DFT-LDA predicts that a (0001) film of Ni (about 12 Å thick, with Au for the outermost Ni) has a D(E) averaged from about 0.2 eV below to about 0.2 eV above E_F of 1.446 states/eV per atom, a spin polarization P close to the Fermi level of -76.82 % and a maximum site-projected spin moment of 0.664 μB. optB88-vdW gives the (001) facet of CrB-type calcium monosilicide [Cmcm, no. 63] (7.8 Å thick layer) a D(E) averaged from about 0.2 eV below to about 0.2 eV above E_F of 0.505 states/eV per atom.